formula; space group; theory; electronic contribution to the dielectric constant from r2SCAN; expt.
LiNa5Sb2; P-6m2; r²SCAN; 6.92; -
GeClF3; R3m; r²SCAN; 1.93; -
AlLiF4; Cccm; r²SCAN; 1.77; -
wurtzite LiF; P63mc; r²SCAN; 1.83; LiF (rocksalt, Fm-3m): electronic permittivity 1.92 (long-wavelength electronic)
BaCsSb; P4/nmm; r²SCAN; 5.87; -
HfZnN2; P63mc; r²SCAN; 7.40; -
ReNbLa2N6; R3; r²SCAN; 12.64; -
BeNaAsO4; Cc; r²SCAN; 2.66; -
As2TeSe2; C2; r²SCAN; 13.77; -
SrCs2Br2Cl2; I212121; r²SCAN; 2.76; -
ZnLiPS4; I-4; r²SCAN; 4.60; -
Lu2TeO6; P21212; r²SCAN; 3.67; -
KPO3; Pnma; r²SCAN; 2.20; -
SrCu2O2; I41/amd; r²SCAN; 5.56; -
NbRbF6; Fm-3m; r²SCAN; 1.69; -
chalcopyrite AlLiTe2; -; r²SCAN; 5.60; -
Ga2MgSe4; I-4; r²SCAN; 5.92; -
SrTa2O9B2; R32; r²SCAN; 3.81; -
Cs2TiSb2S6; P-3; r²SCAN; 7.55; -
YLuO2I2; Pmma; r²SCAN; 4.54; -
BiPbNaTe3; Cm; r²SCAN; 18.88; -
Ge2SiO6; C2; r²SCAN; 2.73; -
Sc2ZnS4; Fd-3m; r²SCAN; 6.80; -
Al2LuLaO6; R3; r²SCAN; 4.10; -